Computed values

compound; symmetry; system; theory; result
Fr₂H₆Pd; Fm3̄m; under 3 GPa pressure; DFT-PBEsol; "minimum optical phonon frequency ω_min at the Γ point (imaginary modes negative) 55.23 cm-1; mean high-frequency relative permittivity 3.382; polarization-averaged long-wavelength refractive index 1.839; birefringence Δn (ne − no) 0.000"
antifluorite potassium telluride; -; -; DFT (r2SCAN); minimum optical phonon frequency ω_min at the Γ point (imaginary modes negative) 107.1 cm-1